| crystal | symmetry | system | method | transition level below conduction band (0/-1) [eV] |
|---|---|---|---|---|
| C$_{28}$H$_{16}$Cu$_2$FeN$_{12}$ | No. 2 | sulfur at the nitrogen position, site 2i at 0.2 0.79 0.02 | r2SCAN+rVV10 with HSE06 band edges | 0.20 |